Computed values

- InZnSb in P4/nmm: PBEsol frequency of the lowest Γ-point optical mode (negative values denote imaginary frequencies) 41.27 cm-1
- Nowotny–Juza LiZnAs: r2SCAN+D3(BJ) atomic volume 16.8 Å³ per atom